BaHCl (space group P63/mmc) by PET-OMAD-S (machine-learned potential) (remark: without LO-TO splitting) => highest zone-center phonon 907 cm-1
B2 rhodium aluminide (space group Pm$\bar{3}$m) by DFT-PBE => volume 14 Å³/atom
ordered InAs$_{0.5}$P$_{0.5}$ (space group P$\bar{4}$m2) by PBE+D3(BJ) => formation energy -0.2 eV/atom
Al$_3$AsSb$_2$ (space group P3m1), (11$\bar{2}$0)-plane biaxial strain: +3% by DFT-PBE => energy relative to the unstrained cell 17.12 meV/atom, mean in-plane stress, positive in tension 3.119 GPa